DFT results

| compound | system | theory | Si-As Wiberg bond order (bond to the leaving group) | intrinsic atomic orbital charge on the central Si [e] | intrinsic atomic orbital charge on the leaving As [e] | Si-O Wiberg bond order (forming bond) |
|---|---|---|---|---|---|---|
| first transition state in the aqueous cleavage of the Si-As bond of SiF3-AsH2 (a cluster model of arsenic-doped silicon) by water | 3 further explicit waters, in pure water, associative path; at this point: Si-O forms | ωB97M-V/SMD//B3LYP-D4 | 0.98 | 1.70 | -0.05 | 0.22 |